First-principles data

Calculations on CaY2S4 (Cmmm, orthorhombic) with r²SCAN+rVV10 yield a ΔE_f of -2.31 eV/atom.
Calculations on Ti2Co3Si (P63/mmc, hexagonal) with r2SCAN yield a ΔE_f of -0.50 eV/atom.
With r2SCAN, we obtain for Ca2SmMgN3 (P4/mmm, tetragonal) a ΔE_f of -1.04 eV/atom.
Calculations on Ti2O3 (Im-3m, cubic) with r2SCAN yield a ΔE_f of -3.10 eV/atom. Experiment gives Ti2O3 (R-3c) a formation enthalpy of -1521.6 kJ/mol (298 K).
With r2SCAN, we obtain for Ta2As3 (C2/m, monoclinic) a ΔE_f of -0.52 eV/atom.
With OFR2, we obtain for NiPd4Au6 (C2/m, monoclinic) a ΔE_f of -0.04 eV/atom.
Calculations on Pd15P2 (R-3) with r2SCAN yield a ΔE_f of -0.27 eV/atom.
With HSE06, we obtain for Na2OsVO6 (C2/m, monoclinic) a ΔE_f of -1.71 eV/atom.
With r2SCAN, we obtain for WMn3C (Pm-3m) a ΔE_f of 0.18 eV/atom.
Calculations on Fe3Ti2N3 (I4/mmm) with r2SCAN yield a ΔE_f of -0.88 eV/atom.
Calculations on MnRhZrO5 (Cc, monoclinic) with r²SCAN+U yield a ΔE_f of -2.29 eV/atom.
Calculations on CrO3 (Ama2, orthorhombic) with r2SCAN yield a ΔE_f of -1.64 eV/atom. Experiment gives it a formation enthalpy of -585.8 kJ/mol (298 K).
With r2SCAN, we obtain for Hf2TaC2N (Immm, orthorhombic) a ΔE_f of -1.23 eV/atom.
With HSE06+D3, we obtain for CrRuO5 (C2/c, monoclinic) a ΔE_f of -1.15 eV/atom.
With r²SCAN+rVV10, we obtain for Si3As2S3 (P42/mnm, tetragonal) a ΔE_f of -0.40 eV/atom.
With r²SCAN+rVV10, we obtain for K3SmSb2 (Cmce, orthorhombic) (spin-unpolarized) a ΔE_f of -0.78 eV/atom.
Calculations on MoSiO4 (C2/m) with HSE06 yield a ΔE_f of -2.29 eV/atom.
Calculations on K4BN2Cl (Pm, monoclinic) with r2SCAN yield a ΔE_f of -0.96 eV/atom.
Calculations on Sr2Mo2O5 (Cmmm, orthorhombic) with r2SCAN yield a ΔE_f of -2.36 eV/atom.
Calculations on MgCdZnO3 (Pm, monoclinic) with r2SCAN yield a ΔE_f of -1.83 eV/atom.
Calculations on NiBe2 (Fd-3m, cubic) with r2SCAN yield a ΔE_f of -0.30 eV/atom.
Calculations on Fe3Co2Si3 (I-42d, tetragonal) with r2SCAN yield a ΔE_f of -0.31 eV/atom.
With r²SCAN+rVV10, we obtain for Sn2GeO6 (P212121, orthorhombic) a ΔE_f of -1.92 eV/atom.
Calculations on BiNi2AlO6 (P21/c, monoclinic) with r²SCAN+U+rVV10 yield a ΔE_f of -1.64 eV/atom.